DFT results

Calculations on In4Te3 (tetraindium tritelluride) (space group Pnnm, #58) with vdW-DF-cx yield a calculated lowest direct bandgap of 0.09 eV. Experimentally, In4Te3 (Pnnm) has a band gap of 0.48 eV (In4Se3 type, orthorhombic, direct). With vdW-DF2, we obtain for 2H-stannic sulfide a bulk modulus B of 28 GPa. In experiments on it, the bulk modulus is 29 GPa (berndtite, single crystal, isothermal, linear P-V fit to 5 GPa, static compression).